When the Si_Zr–Si_Zr center in baddeleyite (ZrO2) (charge +1, spin 1/2, about C1 symmetry, nucleus: Zr with 7 O at 2.04 to 2.37 Å, 2.16 Å from the atom with the most spin) is calculated with r2SCAN on HSE06 geometries (remark: the isotropic part is numerically unsure by about 3 MHz; the isotropic part lacks core polarization; in a test radical the isotropic part was over 25% off the all-electron value), the isotropic ⁹¹Zr HFCC is 8.52 MHz.